Calculated properties

* Pd7Cd (Fm-3m): GFN1-xTB (tight binding) bulk modulus 124 GPa
* La3Fe6SiGe2 (C2/m): PET-OMat-S (machine-learned potential) bulk modulus 91 GPa
* Pt4Pd5Au3 (Cm): PET-OMAD-S (machine-learned potential) bulk modulus 203 GPa
* Rb2ZnCl2Br2 (I4/mmm): HISS bulk modulus 18 GPa
* PtPb2 (Fm-3m): PET-MAD-S 1.6 (machine-learned potential) bulk modulus 70 GPa
* Ca2Al3Ge (P-6m2): PBEsol bulk modulus 44 GPa
* Cd5HgS4Se2 (P3m1): PET-OMAD-S+D3(BJ) (machine-learned potential) bulk modulus 61 GPa
* ordered Sn0.5Ge0.4Si0.1 (I-4): PBEsol bulk modulus 54 GPa
* ordered In0.2Ga0.8P0.8Sb0.2 (R3m): PET-MAD-S 1.6 (machine-learned potential) bulk modulus 68 GPa
* La2AsSe (P4/mmm): N12 bulk modulus 70 GPa
* InRh2Si (P4/mmm): PBEsol bulk modulus 193 GPa
* AsSeCl (P3m1): LDA bulk modulus 35 GPa
* Sr2Fe2OS2Br2 (I4/mmm): PBEsol bulk modulus 64 GPa
* ZnInAlSeS3 (P1): PET-OMAD-S (machine-learned potential) bulk modulus 40 GPa
* Ta5Mo2 (I4/mmm): PET-OMAD-S (machine-learned potential) bulk modulus 196 GPa
* Ti4Pt (R-3m): PBEsol bulk modulus 151 GPa
* BaLaRu2Ge2 (P4mm): PBEsol bulk modulus 46 GPa
* Pb6SSe5 (C2/m): PBEsol bulk modulus 54 GPa
* VPd7 (I4/mmm): HISS bulk modulus 185 GPa
* Ra2LaBiO6 (R-3): PET-MAD-S 1.6 (machine-learned potential) (remark: doubtful: the cell is unstable against strain in DFT) bulk modulus 112 GPa
* ordered AgGa0.5Al0.5O2 (P-6m2): PET-OMAD-S+D3(BJ) (machine-learned potential) bulk modulus 166 GPa
* Be2HgZnTe4 (P3m1): PBEsol+U bulk modulus 51 GPa
* MgPtSn (F-43m): HSE12 bulk modulus 102 GPa
* Mg3Ni2Pd4Sb3 (Imm2): MACE-MPA-0 (machine-learned potential) bulk modulus 106 GPa
* Fr2AgAu5S4 (P-1): r2SCAN bulk modulus 12 GPa
* RbSnAlF6 (P1): PET-MAD-S 1.6+D3(BJ) (machine-learned potential) (remark: doubtful) bulk modulus 26 GPa
* Y4Rh3Pd (P4/mmm): PET-OMat-S (machine-learned potential) bulk modulus 100 GPa
* HfNb2O7 (Pa-3): PBEsol bulk modulus 55 GPa
* Pd2PtAl (P4/mmm): HSE06 bulk modulus 194 GPa
* TiAgB (Cmcm): PET-OMAD-S (machine-learned potential) bulk modulus 158 GPa
* CsCuTe (P-6m2): PBEsol bulk modulus 32 GPa
* Ba5RaAs3I3 (Cm): PBEsol bulk modulus 26 GPa